Calculated properties

| Formula | Space group | Case | Method | Remark | Substitution energy E_sub [eV] |
|---|---|---|---|---|---|
| AsP3 | R3, #146 | Sb-for-As substitution, 1 out of 18 | GGA-PBEsol | - | 0.19 |
| Pt3Al | P4/mbm, #127 | Ga-for-Al substitution, 1 out of 8 | MACE-MPA-0 (machine-learned potential) | - | 1.00 |
| LuAlNb2O8 | P1, #1 | Hf-for-Nb substitution (6-fold site), 1 out of 6 | N12 | doubtful: it includes the strain energy of another functional's geometry | 0.30 |
| Hf2AlGe4 | P-4m2, #115 | Zr-for-Hf substitution, 1 out of 8 | MACE-MPA-0 (machine-learned potential) | - | -0.29 |